First-principles data

| Formula | System | Theory | Remark | Activation energy with respect to the adsorbed reactant [eV] | ΔE‡ measured from the infinitely separated reactants [eV] | ΔE‡_rev (adsorbed products) [eV] | Ea,overall incl. desorption (largest energy increase from any state to a later one) [eV] |
|---|---|---|---|---|---|---|---|
| α-quartz SiO₂(10-10) hydroxylated with 7.6 vicinal silanols per square nanometre | reaction O-H* + InMe3 → O-InMe2* + CH4 (first ligand exchange), 1.31 nm² supercell | HSE06-D3(BJ)//r²SCAN+rVV10 | r2SCAN+rVV10 missed its lab check on barriers | 0.48 | -0.33 | 1.90 | 0.48 |